| Crystal | Space group | System | Method | Remark | Isotropic ¹⁷⁷Hf hyperfine coupling a [MHz] | Axial ¹⁷⁷Hf hyperfine coupling b (A∥ = a + 2b) [MHz] |
|---|---|---|---|---|---|---|
| monoclinic HfO2 | P2_1/c | Ba_Hf-H_i, charge 0, spin 1/2, about C1 symmetry, nucleus: Hf with 7 O at 1.98 to 2.35 Å, 2.28 Å from the atom with the most spin | DD-PBE0 on HSE06 geometries | this charge is never the stable one; the isotropic part lacks core polarization | -19.7 | -0.58 |